compound; symmetry; system; functional; remark; result
isolated Pd atom on substrate-free 1H-WSe₂ single layer with a through-thickness Se divacancy, one Se atom missing from each face at the same lateral site; -; where it lands; r²SCAN+rVV10; -; "net atomic charge of Pd from Bader analysis -0.21 e; m_Hirshfeld(Pd) 0.00 μ_B; spin moment of the whole cell (N↑ − N↓) 0 μ_B; d_min(Pd–W) 2.66 Å"
Ru; P6₃/mmc, No. 194; Pd solute atom at an Ru lattice site near the I1 SF on (0001); r2SCAN meta-GGA; -; "palladium Bader net charge at the nearest site to the fault plane -0.28 e; nearest-neighbour distance of Pd at the site closest to the fault plane 2.691 Å; palladium Bader net charge away from the fault (bulk-like site) -0.28 e; dNN(Pd) far from the fault 2.669 Å; ΔV_rel at a site remote from the fault plane 1.2 Å³"
Si; Fd-3m; interstitial Pd at the extrinsic stacking fault on (111), charge 0; r²SCAN (VASP); -; "QTAIM charge q(Pd) on the minimum-energy site in or adjoining the fault -0.6 e; d_min(Pd–Si) at the lowest-energy site in or beside the fault 2.369 Å; palladium Bader net charge away from the fault (bulk-like site) -0.4 e; smallest palladium–silicon separation well away from the fault 2.455 Å; ΔV_rel at a site remote from the fault plane 7.8 Å³"
one Pd atom on free-standing monolayer 1T-PtSe2 with one Pt vacancy; -; where it lands from below; r²SCAN+rVV10; -; "net atomic charge of Pd from Bader analysis 0.10 e; m_Hirshfeld(Pd) 0.00 μ_B; spin moment of the whole cell (N↑ − N↓) 0 μ_B; d_min(Pd–Se) 2.42 Å; d_min(Pd–Pt) 2.57 Å"
one Pd adatom on freestanding monolayer h-BN with a ring vacancy of six atoms whose 6 edge atoms each bear one H; -; where it lands; r²SCAN+rVV10; -; "net atomic charge of Pd from Bader analysis -0.01 e; m_Hirshfeld(Pd) 0.00 μ_B; spin moment of the whole cell (N↑ − N↓) 0 μ_B; d_min(Pd–H) 1.83 Å"
an extra Pd atom in amorphous WN; -; relaxed from the largest voids, mean over sites; r2SCAN meta-GGA; a learned potential made the glass; "Pd Bader charge at the local minimum -0.06 e; atoms-in-molecules (AIM) volume of Pd at its stable site 15.6 Å³; Pd magnetic moment at the energy minimum 0.0 μ_B; distance from Pd to its nearest neighbor at rest 2.17 Å"
CuAl₂; I4/mcm, No. 140; Pd_Al; r2SCAN meta-GGA; -; "q_Bader(Pd) -1.16 e; μ(Pd) 0.0 μ_B; defect relaxation volume -2.3 Å³; d_min(Pd-Al) 2.52 Å; d_min(Pd-Cu) 2.70 Å"
one Pd atom on free-standing monolayer 1H-MoS2 with two neighbouring S vacancies in the upper face; -; where it lands from above; r²SCAN+rVV10; -; "net atomic charge of Pd from Bader analysis -0.16 e; m_Hirshfeld(Pd) 0.00 μ_B; spin moment of the whole cell (N↑ − N↓) 0 μ_B; d_min(Pd–Mo) 2.62 Å"